Computed values

According to r²SCAN, CsMoSbO6 (space group Ima2) has an electric field gradient Vzz at Cs of -3.69 ×10²¹ V/m², an EFG asymmetry parameter η at the Cs site of 0.55, a magnitude of the Cs quadrupole coupling constant of 0.306 MHz, a position of the highest-frequency peak in the cesium NQR spectrum of 0.064 MHz, an electric field gradient Vzz at Mo of 13.7 ×10²¹ V/m² and an EFG asymmetry parameter η at the Mo site of 0.27.
According to r²SCAN, SrNi2Cu3 (space group P6/mmm) has an electric field gradient Vzz at Sr of 6.16 ×10²¹ V/m², an EFG asymmetry parameter η at the Sr site of 0.00, a magnitude of the Sr quadrupole coupling constant of 45.4 MHz, a position of the highest-frequency peak in the strontium NQR spectrum of 7.57 MHz, an electric field gradient Vzz at Ni of -1.76 ×10²¹ V/m² and an EFG asymmetry parameter η at the Ni site of 0.00.